DFT results

At the DFT-PBE level, PbCd5Se2S3Te (space group Cm) (remark: doubtful: it includes the strain energy of another functional's geometry) shows an alloy formation enthalpy from the Cm parent compounds PbCd5Se5Te and PbCd5S5Te of 6.725 meV atom⁻¹.